Simulation summary

Si₃Sn₂Ge in Cm, no. 8; PET-OMat-S (machine-learned potential); bulk modulus: 58 GPa
ordered SbSBr₀.₅I₀.₅ in Pmn2₁, no. 31, 2D slab, number of layers: 1; PBE0@PBE (remark: doubtful: the step to a band edge, which was taken from another method's bands, may not hold here); ionization energy: 6.50 eV
InTe(110) slab in C2/m, no. 12, 8.3 Å thick film; DFT-PBEsol; surface energy σ: 0.22 J/m2
ordered In₀.₆Ga₀.₄P₀.₆As₀.₄ in Imm2, no. 44; DFT (LDA); bulk modulus: 72 GPa
ordered InAl₀.₅Ga₀.₅O₃ in R3, no. 146; MACE-MPA-0 (machine-learned potential); E_f: -2.09 eV per atom
ZrC, (110)-oriented film, t ≈ 8 Å, outermost Zr atoms replaced with Hf; PBE+rVV10L; calculated VBM–CBM gap: 0.00 eV
ordered Ge₀.₁₈₇₅Si₀.₈₁₂₅ in Pm, no. 6, gallium incorporated on the silicon sublattice (GaSi) (site 7 of 13), doped with 3.85% gallium; DFT-r2SCAN; calculated maximum gap around the Fermi energy: 0.559 eV; calculated energy of the lowest unoccupied state relative to the highest occupied state: 0.000 eV
CdBe₃SSe₃ in R3m, no. 160, antimony incorporated on the sulfur sublattice (SbS), 1 of 4 replaced; DFT-PBEsol; lattice constant a: 7.598 angstrom; lattice parameter c: 9.227 angstrom; average of the 3 shortest interatomic distances from the doping site: 2.409 angstrom; volume change per atom: 2.521 %
ordered Cd₀.₅Zn₀.₅Se(112̄0) slab in P3m1, no. 156, 8.3 Å thick film; PW91; conduction band minimum below the vacuum level: 4.07 eV
ZrMn4Al8 in I4/mmm, Ga substituting for Al (14-fold site), 6.25% Ga; DFT-r2SCAN; lattice constant a: 8.634 angstrom; lattice parameter c: 4.844 angstrom; average of the 14 shortest interatomic distances from the doping site: 2.827 angstrom; volume change per atom: -0.023 %
ordered ZnS₀.₂Se₀.₈(100) slab in I4̄m2, no. 119, 5.9 Å thick film; DFT-PBEsol; mean NN distance: 2.363 angstrom; z_max − z_min of the slab's atomic positions: 4.310 angstrom; shortest interatomic distance: 2.278 angstrom
ordered InP₀.₄As₀.₄Sb₀.₂(100) slab in I4̄m2, no. 119, 6.4 Å thick film; DFT (LDA); conduction band minimum below the vacuum level: 4.87 eV
PtSSe in P3m1, no. 156, neutral fluorine interstitial (Fᵢ), calculated in a cell of 24 atoms; PBE+D3(BJ); max. displacement of host atoms: 0.126 angstrom
CoSe(112̄0) slab in P6₃/mmc, no. 194, 7.1 Å thick film; DFT-PBE; work function Φ: 4.48 eV
ordered In₀.₅Ga₀.₅Te, 2D slab; DFT-PBE (remark: doubtful: it includes the strain energy of another functional's geometry); E_f: -0.34 eV per atom
CaBGeP(100) slab in P4/nmm, no. 129, 4.0 Å thick film; MACE-MPA-0 (machine-learned potential); surface energy σ: 0.58 J/m2
InSe in R3m, no. 160; HSE06@PBE; calculated minimum direct energy gap: 0.899 eV [experiment: smallest direct gap = 1.35 eV (rhombohedral)]
sinoite (Si₂N₂O), gallium incorporated on the silicon sublattice (GaSi), 1 of 12 replaced; PBE+D3 (remark: doubtful: it includes the strain energy of another functional's geometry); substitution energy E_sub: 3.97 eV
InS, sheet; DFT-HSE06; calculated maximum gap around the Fermi energy: 2.593 eV; calculated energy of the lowest unoccupied state relative to the highest occupied state: 2.593 eV
PbCdSSe in R3m, no. 160, neutral missing lead atom (VPb), relative to the pure elements, supercell of 28 atoms; r2SCAN+rVV10; formation enthalpy: 2.72 eV
GaAlN2 in P3m1, (11-20) surface, 4.8 Å film; DFT-PBEsol; calculated VBM–CBM gap: 1.55 eV
ordered Sc₀.₅In₀.₅N in I4₁/amd, no. 141, cadmium incorporated on the indium sublattice (CdIn), doped with 25% cadmium; revTPSS; calculated maximum gap around the Fermi energy: 1.073 eV; calculated energy of the lowest unoccupied state relative to the highest occupied state: 0.000 eV
ordered NbMo₀.₅W₀.₅S₂Se₂ in Pm, no. 6; GFN1-xTB (tight binding); average DOS within approximately ±0.4 eV of the Fermi level: 0.619 states/eV per atom; mixing energy relative to NbWS₂Se₂ and NbMoS₂Se₂ in the Pm structure: 10.15 meV/atom
KNaTe in Pnma, no. 62; PBE+D4; calculated VBM–CBM gap: 1.89 eV
cubic K₂CrF₆; LAK; largest atomic spin magnetic moment: 2.075 μB
ZrTi3Si8 in Cm, neutral Si vacancy (site 1 of 6), 24-atom cell, from the pure elements; DFT-r2SCAN (remark: doubtful: it includes the strain energy of another functional's geometry); formation enthalpy: 0.96 eV
AlVC₂ in P6₃mc, no. 186, neutral missing carbon atom (Va_C) (next to 3 Al and 1 V), calculated in a cell of 32 atoms; revPBE (remark: doubtful); total magnetization of the cell: 0.492 μB; largest atomic spin magnetic moment: 0.221 μB
GaTe in R3m, no. 160, 2D slab, 4L; r2SCAN+D3(BJ) (remark: doubtful); conduction band minimum below the vacuum level: 4.16 eV
L11 NiCu(101̄0) slab, 5.7 Å thick film; DFT-PBE; average DOS within approximately ±0.2 eV of the Fermi level: 1.052 states/eV per atom; DOS spin polarization near EF: -58.57 %; largest atomic spin magnetic moment: 0.606 μB
Na₂AgBi₃S₆ in P1̄, no. 2, neutral missing bismuth atom (VBi) (site 1 of 2), calculated in a cell of 24 atoms; RPBE (remark: doubtful); total magnetization of the cell: 0.302 μB; largest atomic spin magnetic moment: 0.053 μB
greenockite (CdS); DFT-PBE; lattice constant a: 4.188 angstrom; lattice parameter c: 6.817 angstrom; density ρ: 4.632 g/cm^3; mean NN distance: 2.561 angstrom; shortest interatomic distance: 2.561 angstrom [experiment: a = 4.136, c = 6.714 Å (hexagonal, 300 K), density = 4.82 g/cm³ (300 K)]
GaAlPSb in R3m, (11-20) surface, 6.2 Å film; DFT (LDA); ionization energy: 5.11 eV